First-principles data

At the HSE06 level, Rh substituting for Ir in CrIr [P-6m2] (1 in 18) shows a DOS within ~0.4 eV of E_F of 0.673 states/eV per atom.

According to BLYP, the (10-10) La3CoAl3Si2 surface [P-62m, hexagonal] (18.4 Å film) has an electron work function of 2.38 eV.